DFT results

* cubic Ti$_{12}$AlIn$_3$N$_4$ (Im$\bar{3}$m, cubic), carbon incorporated on the nitrogen sublattice ($\mathrm{C_{N}}$), x_C = 12.5%: DFT-PBE near-Fermi-level density of states (DOS, window half-width ≈ 0.4 eV) 0.988 states/eV per atom
* WMoN2 (P63/mmc), Mn substituting for W, 1 in 8: DFT-PBE near-Fermi-level density of states (DOS, window half-width ≈ 0.4 eV) 0.417 states/eV per atom, near-E$_F$ spin polarization 0.97 %, net spin magnetization integrated over the cell 2.63 Bohr magnetons, maximum local spin moment 2.841 Bohr magnetons